Simulation summary

Formula, Space group, System, Method, Remark, Formation energy [eV]
Ga6AsSb5, R3, "neutral missing Ga atom (V_Ga) (site 2 of 4), 24-atom cell, from the pure elements", AM05, doubtful: it includes the strain energy of another functional's geometry, 1.8
Sc4C2SbTe, P-6m2, "neutral missing Te atom (V_Te), 32-atom cell, from the pure elements", DFT (LDA), doubtful: it includes the strain energy of another functional's geometry, 2.5
La5Sn3Br, P63/mcm, "neutral missing Br atom (V_Br), 36-atom cell, from the pure elements", DFT (r2SCAN), -, 3.7
HfRh2Ga, I4/mmm, "neutral Rh vacancy, 32-atom cell, from the pure elements", PET-OMat-S (machine-learned potential), -, 2.1
Sc2ZrPd3, P4/mmm, "neutral missing Zr atom (V_Zr), 24-atom cell, from the pure elements", MACE-MPA-0 (machine-learned potential), -, 1.9
Ge11Si, R3, "neutral missing Si atom (V_Si), 48-atom cell, Si-rich", hybrid DFT (HSE06), doubtful: it includes the strain energy of another functional's geometry, 3.0
Sr3Al2SnO9, P-3m1, "neutral missing Sr atom (V_Sr) (site 2 of 2), 45-atom cell, from the pure elements", rev-vdW-DF2, doubtful: it includes the strain energy of another functional's geometry, 9.3
Ta5NbRh2, P-4m2, "neutral Ta vacancy (site 1 of 2), 32-atom cell, from the pure elements", DFT (PBEsol), -, 3.4
BaPd2Al9, P6/mmm, "neutral Al-on-Pd antisite, 24-atom cell, from the pure elements", vdW-DF3-opt1, doubtful: it includes the strain energy of another functional's geometry, 3.3
Ba2YHfO6, Fm-3m, "neutral O vacancy, 40-atom cell, from the pure elements", DFT (PBEsol), -, -0.2
Mg3Pd4Al2, P-3m1, "neutral Al-on-Pd antisite (Al_Pd) (8-fold site), 36-atom cell, from the pure elements", TM, doubtful: it includes the strain energy of another functional's geometry, 1.4
ordered In0.2Ga0.4Al0.4N, Imm2, "neutral In-on-Al antisite (In_Al), 30-atom cell, from the pure elements", SevenNet-0 (machine-learned potential), -, 3.5
RuAuZn2, P4/mmm, "neutral Au-on-Ru antisite (Au_Ru), 32-atom cell, from the pure elements", DFT (r2SCAN), -, -0.1
inverse spinel NiMn2O4, Imma, "neutral missing O atom (V_O) (next to 2 Mn and 2 Ni), 28-atom cell, from the pure elements", DFT (PBEsol), -, 3.4
V3W, P4/mmm, "neutral vanadium-on-W antisite, 32-atom cell, W-rich", optB88-vdW, doubtful: it includes the strain energy of another functional's geometry, 0.1
Ti6CN, P-31c, "neutral missing N atom (V_N), 48-atom cell, from the pure elements", r2SCAN+rVV10, doubtful: it includes the strain energy of another functional's geometry, 4.7
Y8P3Se4S, R-3m, "neutral P self-interstitial (P_i), 32-atom cell, from the pure elements", DFT (r2SCAN), -, 2.2
ordered In0.5Ga0.5N, Cc, "neutral In-on-Ga antisite (In_Ga) (site 1 of 2), 32-atom cell, from the pure elements", MACE-MPA-0 (machine-learned potential), -, 1.1
NiAuSn4, P4/mmm, "neutral Sn-on-Au antisite (Sn_Au), 24-atom cell, from the pure elements", vdW-DF-C09, doubtful: it includes the strain energy of another functional's geometry, 1.0
ordered YSc0.75In0.25N2, P2/m, "neutral missing Sc atom (V_Sc) (site 1 of 2), 32-atom cell, from the pure elements", AM05, doubtful: it includes the strain energy of another functional's geometry, 9.7
ordered In0.2Ga0.6Al0.2N, Imm2, "neutral missing In atom (V_In), 50-atom cell, from the pure elements", r2SCAN+rVV10, -, 5.7
Sr2Zn2Sb2O, P63/mmc, "neutral missing Sr atom (V_Sr) (6-fold site), 42-atom cell, from the pure elements", r2SCAN+D3(BJ)-ATM, -, 4.3
PbOsO3, I41/amd, "neutral missing Pb atom (V_Pb), 40-atom cell, from the pure elements", r2SCAN+SOC, doubtful: it includes the strain energy of another functional's geometry, 0.8
SrAg2SiSSe3, P1, "neutral missing Se atom (V_Se) (site 3 of 3), 32-atom cell, from the pure elements", hybrid DFT (HSE06), -, 2.1
FeSeS, P21/c, "neutral Se-on-S antisite, 24-atom cell, from the pure elements", SevenNet-l3i5 (machine-learned potential), -, 0.3
BaIrPtO6, P312, "neutral O vacancy, 27-atom cell, from the pure elements", BLYP, doubtful: it includes the strain energy of another functional's geometry, 2.1
ordered In0.2Al0.8P0.8As0.2, R3m, "neutral missing As atom (V_As), 40-atom cell, from the pure elements", r2SCAN+D3(BJ)-ATM, -, 4.5
CrOF3, P41, "neutral missing F atom (V_F) (site 2 of 3), 40-atom cell, from the pure elements", DFT (PBEsol), -, 3.1
RuPdGa2, Fm-3m, "neutral Pd-on-Ga antisite (Pd_Ga), 32-atom cell, from the pure elements", DFT (r2SCAN), -, 0.4
Cu9ZnGa2, P4/mmm, "neutral missing Cu atom (V_Cu) (site 1 of 4), 48-atom cell, from the pure elements", SOGGA, doubtful: it includes the strain energy of another functional's geometry, 1.2
NaAlP2Se6, -, "neutral missing Al atom (V_Al) in a sheet, 40-atom cell, from the pure elements", r2SCAN+D4, doubtful: it includes the strain energy of another functional's geometry, 5.3
La6PtSe3S2, P-1, "neutral Pt-on-La antisite (Pt_La) (next to 2 Pt, 1 S and 3 Se), 36-atom cell, from the pure elements", DFT (PBEsol), -, 2.7